Compound, Space group, Case, Method, Result
TaNbWMo, I4/mmm, -1.5% equibiaxial strain in (001), DFT-PBEsol, average DOS within approximately ±0.2 eV of the Fermi level 0.581 states/eV per atom; E_strain 10.58 meV/atom; half-trace of the in-plane stress tensor (compression negative) -6.786 GPa
orthorhombic NiGe, -, -2% [001] uniaxial strain, hybrid DFT (HSE06), average DOS within approximately ±0.2 eV of the Fermi level 0.190 states/eV per atom; E_strain 2.066 meV/atom; uniaxial stress σ (positive in tension) -2.597 GPa